When Cs3KSe2O6 (P-3m1) is calculated with r2SCAN meta-GGA, the mean Bader charge (Cs) is 0.86 e, the mean Bader charge (K) is 0.88 e, the mean Bader charge (Se) is 1.91 e and the mean Bader charge (O) is -1.22 e.
We ran r2SCAN meta-GGA on AlInP2 (I-42d) and found that its mean Bader charge (In) is 0.97 e, its mean Bader charge (Al) is 2.19 e and its mean Bader charge (P) is -1.58 e.
We ran r2SCAN meta-GGA on HfTiNi2 (R-3m) and found that its mean Bader charge (Hf) is 1.51 e, its mean Bader charge (Ti) is 1.30 e and its mean Bader charge (Ni) is -1.40 e.
We ran r2SCAN meta-GGA on Ga2Ca (Imma) and found that its mean Bader charge (Ca) is 1.33 e and its mean Bader charge (Ga) is -0.67 e.